Calculated properties

crystal, symmetry, functional, remark, top optical phonon [cm⁻¹]
orthorhombic Na₄Li₂PSb, "Amm2, #38", DFT-r2SCAN, without LO-TO splitting, 554